- Co3Ga (P63/mmc), (0001) face, t_film = 8.1 Å: WC (remark: doubtful: it includes the strain energy of another functional's geometry) surface energy σ 2.12 J/m²